r2SCAN gives an In atom (bonded to 5 O; 2.75 Å from the defect) at an O vacancy (charge +2; the missing O was bonded to 3 In; nearest metals In at 2.3 Å, In at 2.5 Å, In at 2.7 Å, Ga at 3.2 Å and Ga at 3.6 Å) in InGaZnO4 (amorphous, low density, 4.75 g/cm³) (remark: not checked against measurements; a learned potential made the glass; without the cell's charged background, about 0.2 eV higher per unit of positive charge; with the core hole its sign may differ) an initial-state In 1s binding-energy shift (relative to its element's mean in the defect-free film) of 0.84 eV and an initial-state In 1s binding-energy shift (relative to the same atom without the defect) of 0.68 eV.